Simulation summary

tetragonal Cu$_{2}$PdNi$_{5}$Pt$_{4}$ (I4mm) by DFT-PBEsol => magnetic moment 0.35 μB/atom
cubic VCa$_{6}$SO$_{7}$ (F$\bar{4}$3m) by DFT-PBEsol => magnetic moment 0.07 μB/atom
RhRu$_{5}$Ta$_{6}$, slab cut parallel to the (100) plane, t$_{film}$ ≈ 12 Å, surface ∥ parent {110}_tet, Mn replacing the outermost Ru by DFT-PBEsol => magnetic moment 0.30 μB/atom
Fe3Co3Ni (I4mm), (110) surface, 6.9 Å film by r2SCAN+rVV10 => magnetic moment 2.16 μB/atom
K2NiF4-type VSr$_{2}$O$_{4}$(0 0 1) surface, 12.6 Å slab by rev-vdW-DF2 (remark: doubtful: differences from other cells or methods may come from unequal k-meshes, smearings or other settings) => magnetic moment 0.11 μB/atom
monoclinic AlCu$_{2}$Eu (C2/m) by DFT-PBEsol => magnetic moment 1.74 μB/atom
MnScSi, slab cut parallel to the (100) plane, ~8 Å thick, indexed on the ordered crystal's axes, outermost Mn replaced by Fe by SOGGA => magnetic moment 0.63 μB/atom
Co2Pt4Ni3 (C2/m), (001) surface, 12.8 Å film by DFT-HSE06 => magnetic moment 1.03 μB/atom